First-principles data

When orthorhombic ordered Ta3W0.5Mo0.5 [Pmmm] is calculated with r2SCAN, the density of states N(E) averaged over approximately EF ± 0.4 eV is 1.053 states/eV per atom and the energy difference ΔE with respect to the I4/mmm ordered configuration is -0.186 meV per atom.

When tetragonal CoPt12Rh3 intermetallic [P4/mmm] is calculated with r2SCAN, the density of states N(E) averaged over approximately EF ± 0.4 eV is 1.334 states/eV per atom, the spin polarisation in the vicinity of the Fermi level is -2.12 % and the max. atomic spin moment ms is 2.263 μ_B.

When CrPd12 [Im-3] is calculated with r2SCAN (remark: not the ground state), the density of states N(E) averaged over approximately EF ± 0.4 eV is 1.380 states/eV per atom, the spin polarisation in the vicinity of the Fermi level is 35.42 % and the max. atomic spin moment ms is 3.123 μ_B.

When rhombohedral CuPtAl12 intermetallic [R-3] is calculated with r2SCAN, the density of states N(E) averaged over approximately EF ± 0.4 eV is 0.353 states/eV per atom.

We ran PBEsol on monoclinic LuMoO4 (lutetium molybdenum oxide) [C2/c] and found that its density of states N(E) averaged over approximately EF ± 0.4 eV is 0.318 states/eV per atom, its spin polarisation in the vicinity of the Fermi level is 67.87 % and its max. atomic spin moment ms is 0.755 μ_B.

We ran OFR2 on tetragonal FePt3 intermetallic [P4/mmm] and found that its density of states N(E) averaged over approximately EF ± 0.4 eV is 0.854 states/eV per atom and its max. atomic spin moment ms is 3.341 μ_B. In the lab, FePt3 (Cu3Au type, Pm-3m) shows an ordered moment of 3.3 μB (for Fe, atomically ordered, neutron diffraction).

When orthorhombic LiNi2 intermetallic [Imma] is calculated with HSE12s, the density of states N(E) averaged over approximately EF ± 0.4 eV is 0.274 states/eV per atom, the spin polarisation in the vicinity of the Fermi level is -9.54 % and the max. atomic spin moment ms is 1.009 μ_B.

When LaIrSi [P213] (at 1 GPa) is calculated with OFR2, the density of states N(E) averaged over approximately EF ± 0.4 eV is 0.388 states/eV per atom.

We ran HSE12s on orthorhombic Al3NiPt2Zr2Hf [Ima2] and found that its density of states N(E) averaged over approximately EF ± 0.4 eV is 0.313 states/eV per atom.

We ran PBEsol on BaSrGa6AlIn [Imm2] (-1% biaxial strain in the (010) plane) (remark: doubtful) and found that its density of states N(E) averaged over approximately EF ± 0.4 eV is 0.307 states/eV per atom and its strain energy per atom is 1.090 meV per atom.

When cubic La6GdSe8 (lanthanum gadolinium selenide) [Fm-3m] is calculated with HSE06 (remark: doubtful), the density of states N(E) averaged over approximately EF ± 0.4 eV is 0.395 states/eV per atom.

When Sc2Fe2CSn2 [C2/m] (no spin) is calculated with r2SCAN, the density of states N(E) averaged over approximately EF ± 0.4 eV is 0.732 states/eV per atom and the energy relative to the ferromagnetically initialized state is 524.9 meV per Fe atom.

When Sr4MgZn3 [I41/amd] is calculated with PBEsol, the density of states N(E) averaged over approximately EF ± 0.4 eV is 0.749 states/eV per atom and the energy difference ΔE with respect to the P4/mmm ordered configuration is -3.297 meV per atom.

We ran PBEsol on rhombohedral Pb4Zn3Se7 (lead zinc selenide) [R3m] (pressurized to 1 GPa) and found that its density of states N(E) averaged over approximately EF ± 0.4 eV is 0.099 states/eV per atom.

We ran WC on cubic LuAg7O12 (lutetium silver oxide) [Im-3] and found that its density of states N(E) averaged over approximately EF ± 0.4 eV is 0.376 states/eV per atom.

We ran MS0 on cubic MoCo2Al intermetallic [Fm-3m] (up-up-down-down magnetic structure) and found that its density of states N(E) averaged over approximately EF ± 0.4 eV is 0.559 states/eV per atom, its max. atomic spin moment ms is 1.422 μ_B and its energy relative to the state initialized with parallel spins is 86.33 meV per Co atom.